Simulation summary

Within r2SCAN+rVV10, Gd-doped tetragonal (P42/nmc) HfO2 with Gd on 6.25% of cation sites and compensating vacancies on 1.56% of O sites (polar-phase (111) in-plane lattice, ε∥ = +1%, this phase in its lowest-energy epitaxial orientation, single quasirandom Hf30Gd2O63 supercell) (remark: this method missed its lab check; the tetragonal cell is distorted, and is tetragonal only on average) is found to have a mean static dielectric constant at fixed strain of 31.8, an out-of-plane static permittivity at fixed strain, fourfold axis about 55° from the film normal of 27.3, a lowest principal clamped static permittivity ε^S of 19.5, a median principal value of the static relative permittivity tensor, constant strain of 32.2 and a largest principal static εr at constant strain of 43.7. Within r2SCAN+rVV10, Gd-substituted m-phase Hf0.5Zr0.5O2 (P21/c) with a Gd cation fraction of 6.25% and a compensating O-vacancy fraction of 1.56% (polar-phase (111) in-plane lattice, ε∥ = +3%, this phase in its lowest-energy epitaxial orientation, single quasirandom Hf15Zr15Gd2O63 supercell) (remark: not checked against measurements) is found to have a mean static dielectric constant at fixed strain of 19.6, an out-of-plane static permittivity at fixed strain, long axis about 55° and twofold axis about 55° from the film normal, with the normal inside the obtuse monoclinic angle of 19.6, an orientationally averaged ε∞ of 4.77, a lowest principal clamped static permittivity ε^S of 16.4, a median principal value of the static relative permittivity tensor, constant strain of 20.5 and a largest principal static εr at constant strain of 21.8. Within PBEsol, a perovskite SrTiO3 supercell of 4 formula units with 2 O replaced by N and another 1 O removed (lowest-energy configuration found, zero stress, space group P1, pseudocubic axes a ≤ b ≤ c, single-domain response at 0 K and constant strain) (remark: the same calculation in r2SCAN+rVV10 missed its lab check; the cell is polar, so this may be a frozen ferroelectric's response; omits the quantum motion that keeps real SrTiO3 non-polar) is found to have an orientationally averaged static dielectric constant of 71.2, a static dielectric constant along a of 67.7, a b-axis static k value of 61.6 and a c-axis static κ of 84.3. Al-doped tetragonal (P42/nmc) HfO2 with Al on 12.5% of cation sites and compensating vacancies on 3.12% of O sites (polar-phase (111) in-plane lattice, ε∥ = -2%, this phase in its lowest-energy epitaxial orientation, single quasirandom Hf28Al4O62 supercell) was studied in r2SCAN+rVV10 (remark: this method missed its lab check; the tetragonal cell is distorted, and is tetragonal only on average), where its mean static dielectric constant at fixed strain equals 23.1, its out-of-plane static permittivity at fixed strain, fourfold axis about 55° from the film normal equals 24.3, its lowest principal clamped static permittivity ε^S equals 17.6, its median principal value of the static relative permittivity tensor, constant strain equals 24.5 and its largest principal static εr at constant strain equals 27.2. Within r2SCAN+rVV10, Ca-substituted m-phase ZrO2 (P21/c) with a Ca cation fraction of 3.12% and a compensating O-vacancy fraction of 1.56% (cell and ions relaxed to zero stress, single Zr31CaO63 SQS cell) is found to have a mean static dielectric constant at fixed strain of 19.5, a lowest principal clamped static permittivity ε^S of 16.1, a median principal value of the static relative permittivity tensor, constant strain of 20.5 and a largest principal static εr at constant strain of 21.9. Within r2SCAN+rVV10, Y-substituted m-phase ZrO2 (P21/c) with an Y cation fraction of 6.25% and a compensating O-vacancy fraction of 1.56% (polar-phase (001) in-plane lattice, ε∥ = 0%, this phase in its lowest-energy epitaxial orientation, single quasirandom Zr30Y2O63 supercell) (remark: not checked against measurements) is found to have a mean static dielectric constant at fixed strain of 19.3, a static permittivity normal to the film at fixed strain, with its long axis along the film's normal and its twofold axis in the film's plane of 16.4, an orientationally averaged ε∞ of 4.81, a lowest principal clamped static permittivity ε^S of 16.2, a median principal value of the static relative permittivity tensor, constant strain of 20.5 and a largest principal static εr at constant strain of 21.2. SrTiO3 perovskite (film orientation: (111), biaxial strain: -1%, SG: C2/c, axes: pseudocubic a ≤ b ≤ c, T: 0 K, single domain, constant strain) was studied in r2SCAN+rVV10 with PBEsol's Born charges and ε∞ (remark: this method missed its lab check; a very soft mode makes the permittivity uncertain normal to the film; functionals disagree over twofold along one direction; functionals disagree on whether it's polar; the soft mode is very sensitive to the pseudopotentials; its symmetry isn't settled; omits the quantum motion that keeps real SrTiO3 non-polar), where its orientationally averaged static dielectric constant equals 780, its static out-of-plane permittivity equals 1230, its static dielectric constant along a equals 860, its b-axis static k value equals 860 and its c-axis static κ equals 610. Within LDA, lanthanum- and fluorine-doped tetragonal HfO2 (space group P42/nmc) with La on 6.25% of the cation sites and F on 3.12% of the anion sites (cell and ions relaxed to zero stress, single Hf30La2O62F2 SQS cell) (remark: the same calculation in r2SCAN+rVV10 missed its lab check; linear only in small fields; functionals disagree widely) is found to have a mean static dielectric constant at fixed strain of 43.0, a lowest principal clamped static permittivity ε^S of 22.1, a median principal value of the static relative permittivity tensor, constant strain of 44.5 and a largest principal static εr at constant strain of 62.5. Within HSE06, Ca-doped tetragonal (P42/nmc) ZrO2 with Ca on 9.38% of cation sites and compensating vacancies on 4.69% of O sites (cell and ions relaxed to zero stress, single Zr29Ca3O61 SQS cell) (remark: the same calculation in r2SCAN+rVV10 missed its lab check; the tetragonal cell is distorted, and is tetragonal only on average) is found to have a mean static dielectric constant at fixed strain of 34.9, a lowest principal clamped static permittivity ε^S of 26.9, a median principal value of the static relative permittivity tensor, constant strain of 35.2 and a largest principal static εr at constant strain of 42.5. Within LDA, tetragonal (P42/nmc) ZrO2 with Gd on 6.25% of the cation sites and compensating vacancies on 1.56% of the O sites (clamped to the polar phase's (111) plane at +3% biaxial strain, in its own lowest orientation, one quasi-random Zr30Gd2O63 cell) (remark: the same calculation in r2SCAN+rVV10 missed its lab check; the tetragonal cell is distorted, and is tetragonal only on average) is found to have a mean static dielectric constant at fixed strain of 41.4, an out-of-plane static permittivity at fixed strain, fourfold axis about 55° from the film normal of 24.7, a lowest principal clamped static permittivity ε^S of 21.9, a median principal value of the static relative permittivity tensor, constant strain of 36.6 and a largest principal static εr at constant strain of 65.7. the 8-formula-unit BaTiO3 perovskite supercell with 4 Hf substituted for Ti (one quasi-random cell, stress-free, space group Cc, pseudocubic axes a ≤ b ≤ c, single domain at 0 K and fixed strain) was studied in LDA (remark: the same calculation in r2SCAN+rVV10 missed its lab check; the cell is polar, so this may be a frozen ferroelectric's response), where its orientationally averaged static dielectric constant equals 58.0, its static dielectric constant along a equals 54.8, its b-axis static k value equals 59.6 and its c-axis static κ equals 59.6. Within HSE06, Si:HfO2, tetragonal P42/nmc, 6.25% cation-site substitution with 3.12% O-site vacancies that are not charge-compensated (cell and ions relaxed to zero stress, single Hf30Si2O62 SQS cell) (remark: the same calculation in r2SCAN+rVV10 missed its lab check; the tetragonal cell is distorted, and is tetragonal only on average; the cell is held, and may deform if free; functionals disagree widely) is found to have a mean static dielectric constant at fixed strain of 71.6, a lowest principal clamped static permittivity ε^S of 19.6, a median principal value of the static relative permittivity tensor, constant strain of 56.0 and a largest principal static εr at constant strain of 139.3. polar orthorhombic HfO2 with Sn substituting for 6.25% of the cations ((111) growth plane, +2% biaxial strain, disorder represented by a single quasi-random Hf30Sn2O64 supercell) was studied in r2SCAN (remark: not checked against measurements), where its mean static dielectric constant at fixed strain equals 24.2, its out-of-plane static relative permittivity of the film, strain-clamped equals 22.2, its orientationally averaged ε∞ equals 4.67, its static dielectric tensor component ε11 at fixed strain, with 1 along the long axis a equals 19.3, its εb at fixed strain (static) equals 26.5 and its static dielectric constant along the polar c axis at fixed strain equals 26.8. Within r2SCAN+rVV10 with PBEsol's Born charges and ε∞, a (001) superlattice of rutile TiO2 and SiO2 (2 and 2 cation planes in turn, stress-free, space group P-421m, the ideal rutile cell's axes a ≤ b, single domain at 0 K and fixed strain) (remark: this method missed its lab check; functionals disagree on whether it's polar; undoped rutile TiO2 comes out much too soft) is found to have an orientationally averaged static dielectric constant of 165, an out-of-plane static relative permittivity of 26.1, a static dielectric constant along a of 234, a b-axis static k value of 234 and a c-axis static κ of 26.1. Gd-doped tetragonal (P42/nmc) Hf0.5Zr0.5O2 with Gd on 12.5% of cation sites and compensating vacancies on 3.12% of O sites (polar-phase (001) in-plane lattice, ε∥ = 0%, this phase in its lowest-energy epitaxial orientation, single quasirandom Hf14Zr14Gd4O62 supercell) was studied in PBEsol (remark: the same calculation in r2SCAN+rVV10 missed its lab check; the tetragonal cell is distorted, and is tetragonal only on average), where its mean static dielectric constant at fixed strain equals 32.2, its clamped out-of-plane static dielectric constant with the c axis lying in the film plane equals 32.1, its lowest principal clamped static permittivity ε^S equals 28.5, its median principal value of the static relative permittivity tensor, constant strain equals 31.9 and its largest principal static εr at constant strain equals 36.3. Within LDA, La-doped polar orthorhombic HfO2 (Pca2₁) with La on 6.25% of cation sites and charge-compensating vacancies on 1.56% of O sites ((001) growth plane, -2% biaxial strain, disorder represented by a single quasi-random Hf30La2O63 supercell) (remark: not checked against measurements) is found to have a mean static dielectric constant at fixed strain of 21.1, an out-of-plane static relative permittivity of the film, strain-clamped of 22.7, an orientationally averaged ε∞ of 5.16, a static dielectric tensor component ε11 at fixed strain, with 1 along the long axis a of 18.6, an εb at fixed strain (static) of 22.0 and a static dielectric constant along the polar c axis at fixed strain of 22.7. Within PBEsol, monoclinic (P21/c) ZrO2 with Ba on 6.25% of the cation sites and Mo on 6.25% of the cation sites (stress-free, one quasi-random Zr28Ba2Mo2O64 cell) is found to have a mean static dielectric constant at fixed strain of 25.7, a lowest principal clamped static permittivity ε^S of 20.8, a median principal value of the static relative permittivity tensor, constant strain of 27.0 and a largest principal static εr at constant strain of 29.1. monoclinic (P21/c) ZrO2 with Gd on 12.5% of the cation sites, Si on 6.25% of the cation sites and compensating vacancies on 3.12% of the O sites (stress-free, one quasi-random Zr26Gd4Si2O62 cell) was studied in r2SCAN, where its mean static dielectric constant at fixed strain equals 19.9, its lowest principal clamped static permittivity ε^S equals 17.6, its median principal value of the static relative permittivity tensor, constant strain equals 19.6 and its largest principal static εr at constant strain equals 22.3. monoclinic (P21/c) Hf0.5Zr0.5O2 with Ge on 3.12% of the cation sites and uncompensated vacancies on 3.12% of the O sites (stress-free, one quasi-random Zr16Hf15GeO62 cell) was studied in r2SCAN (remark: not checked against measurements), where its mean static dielectric constant at fixed strain equals 19.0, its orientationally averaged ε∞ equals 4.85, its lowest principal clamped static permittivity ε^S equals 15.7, its median principal value of the static relative permittivity tensor, constant strain equals 19.6 and its largest principal static εr at constant strain equals 21.8. Ca-substituted m-phase HfO2 (P21/c) with a Ca cation fraction of 3.12% and a compensating O-vacancy fraction of 1.56% (cell and ions relaxed to zero stress, single Hf31CaO63 SQS cell) was studied in LDA, where its mean static dielectric constant at fixed strain equals 17.2, its lowest principal clamped static permittivity ε^S equals 14.2, its median principal value of the static relative permittivity tensor, constant strain equals 18.0 and its largest principal static εr at constant strain equals 19.5. Ga-substituted m-phase ZrO2 (P21/c) with a Ga cation fraction of 6.25% and a compensating O-vacancy fraction of 1.56% (polar-phase (001) in-plane lattice, ε∥ = -2%, this phase in its lowest-energy epitaxial orientation, single quasirandom Zr30Ga2O63 supercell) was studied in r2SCAN+rVV10 (remark: not checked against measurements), where its mean static dielectric constant at fixed strain equals 19.0, its static permittivity normal to the film at fixed strain, with its long axis along the film's normal and its twofold axis in the film's plane equals 16.4, its orientationally averaged ε∞ equals 4.85, its lowest principal clamped static permittivity ε^S equals 16.0, its median principal value of the static relative permittivity tensor, constant strain equals 20.0 and its largest principal static εr at constant strain equals 21.0. Within r2SCAN, Pca21-phase HfO2 doped with 6.25% Y and 6.25% Gd (cation-site basis) and containing 3.12% compensating O vacancies (O-site basis) (cell and ions relaxed to zero stress, single Hf28Y2Gd2O62 SQS cell) is found to have a mean static dielectric constant at fixed strain of 22.1, a static dielectric tensor component ε11 at fixed strain, with 1 along the long axis a of 19.4, an εb at fixed strain (static) of 22.8 and a static dielectric constant along the polar c axis at fixed strain of 23.9. Within r2SCAN, the P21/c monoclinic phase of ZrO2 with Sc dopants on 3.12% of cation sites and Nb co-dopants on 3.12% (cell and ions relaxed to zero stress, single Zr30ScNbO64 SQS cell) is found to have a mean static dielectric constant at fixed strain of 20.4, a lowest principal clamped static permittivity ε^S of 16.7, a median principal value of the static relative permittivity tensor, constant strain of 21.4 and a largest principal static εr at constant strain of 23.2. Within r2SCAN, polar orthorhombic (Pca21) HfO2 with Y on 12.5% of the cation sites and Nb on 12.5% of the cation sites (cell and ions relaxed to zero stress, single Hf24Y4Nb4O64 SQS cell) is found to have a mean static dielectric constant at fixed strain of 24.7, a static dielectric tensor component ε11 at fixed strain, with 1 along the long axis a of 21.2, an εb at fixed strain (static) of 27.0 and a static dielectric constant along the polar c axis at fixed strain of 25.9. a Ruddlesden-Popper Sr3Ti2O7 supercell (2 f.u.) in which Pb replaces 1 of the Sr atoms (stress-free, space group P1, the ideal Ruddlesden-Popper cell's axes a ≤ b, single domain at 0 K and fixed strain) was studied in r2SCAN+rVV10 with PBEsol's Born charges and ε∞ (remark: this method missed its lab check; the cell is polar, so this may be a frozen ferroelectric's response), where its orientationally averaged static dielectric constant equals 118, its static dielectric constant along a equals 187, its b-axis static k value equals 123 and its c-axis static κ equals 43.7. Within r2SCAN, Zn-doped tetragonal (P42/nmc) ZrO2 with Zn on 3.12% of cation sites and compensating vacancies on 1.56% of O sites (polar-phase (001) in-plane lattice, ε∥ = -2%, this phase in its lowest-energy epitaxial orientation, single quasirandom Zr31ZnO63 supercell) (remark: the same calculation in r2SCAN+rVV10 missed its lab check) is found to have a mean static dielectric constant at fixed strain of 51.2, a static relative permittivity perpendicular to the film (constant strain, fourfold axis normal to the film) of 18.6, a lowest principal clamped static permittivity ε^S of 18.6, a median principal value of the static relative permittivity tensor, constant strain of 58.8 and a largest principal static εr at constant strain of 76.3. Within r2SCAN, tetragonal (P42/nmc) Hf0.5Zr0.5O2 with Ca on 3.12% of the cation sites and compensating vacancies on 1.56% of the O sites (clamped to the polar phase's (111) plane at +1% biaxial strain, in its own lowest orientation, one quasi-random Zr16Hf15CaO63 cell) (remark: the same calculation in r2SCAN+rVV10 missed its lab check; the tetragonal cell is distorted, and is tetragonal only on average) is found to have a mean static dielectric constant at fixed strain of 57.6, an out-of-plane static permittivity at fixed strain, fourfold axis about 55° from the film normal of 41.6, a lowest principal clamped static permittivity ε^S of 20.2, a median principal value of the static relative permittivity tensor, constant strain of 51.5 and a largest principal static εr at constant strain of 101.0. Within PBEsol, polar orthorhombic Hf0.5Zr0.5O2 with Ce substituting for 6.25% of the cations ((111) growth plane, +1% biaxial strain, disorder represented by a single quasi-random Hf15Zr15Ce2O64 supercell) (remark: not checked against measurements) is found to have a mean static dielectric constant at fixed strain of 26.7, an out-of-plane static relative permittivity of the film, strain-clamped of 26.0, an orientationally averaged ε∞ of 5.49, a static dielectric tensor component ε11 at fixed strain, with 1 along the long axis a of 23.0, an εb at fixed strain (static) of 29.3 and a static dielectric constant along the polar c axis at fixed strain of 27.8. Within r2SCAN, Ba-doped polar orthorhombic HfO2 (Pca2₁) with Ba on 3.12% of cation sites and charge-compensating vacancies on 1.56% of O sites ((001) growth plane, 0% biaxial strain, disorder represented by a single quasi-random Hf31BaO63 supercell) (remark: not checked against measurements) is found to have a mean static dielectric constant at fixed strain of 22.0, an out-of-plane static relative permittivity of the film, strain-clamped of 23.0, an orientationally averaged ε∞ of 4.69, a static dielectric tensor component ε11 at fixed strain, with 1 along the long axis a of 19.8, an εb at fixed strain (static) of 23.2 and a static dielectric constant along the polar c axis at fixed strain of 23.0. tetragonal (P42/nmc) HfO2 with Ba on 3.12% of the cation sites and compensating vacancies on 1.56% of the O sites (stress-free, one quasi-random Hf31BaO63 cell) was studied in HSE06 (remark: the same calculation in r2SCAN+rVV10 missed its lab check; the tetragonal cell is distorted, and is tetragonal only on average), where its mean static dielectric constant at fixed strain equals 33.9, its lowest principal clamped static permittivity ε^S equals 26.7, its median principal value of the static relative permittivity tensor, constant strain equals 32.5 and its largest principal static εr at constant strain equals 42.4. perovskite-type SrHfO3 with 1 Sr atom and 1 O atom removed from a cell of 8 formula units (minimum-energy configuration among those sampled, fully optimized, Pm symmetry, a ≤ b ≤ c in pseudocubic notation, monodomain, clamped-cell response at 0 K) was studied in r2SCAN+rVV10 with PBEsol's Born charges and ε∞ (remark: this method missed its lab check), where its orientationally averaged static dielectric constant equals 24.8, its static dielectric constant along a equals 25.6, its b-axis static k value equals 24.5 and its c-axis static κ equals 24.2. the monoclinic P21/c phase of HfO2 with 12.5% of its cations replaced by silicon atoms grouped on neighbouring sites (no applied stress or strain, modeled with a Hf28Si4O64 cell) was studied in r2SCAN+rVV10 (remark: the monoclinic phase is strongly distorted), where its mean static dielectric constant at fixed strain equals 22.6, its lowest principal clamped static permittivity ε^S equals 15.7, its median principal value of the static relative permittivity tensor, constant strain equals 18.7 and its largest principal static εr at constant strain equals 33.5.